First-principles data

rev-vdW-DF2 gives Pt(CH3)(CO)2* on Si-terminated PtSi(011) (setting with b < a < c) a shortest Pt-Si distance (adsorbate Pt, surface Si) of 2.50 Å, a nearest-neighbour distance from adsorbate Pt to surface Pt of 3.07 Å, a max. Pt-C bond length (adsorbate) of 2.19 Å, a C-H bond length of the adsorbed species of 1.09 Å and a C-O bond length of the adsorbed species of 1.15 Å.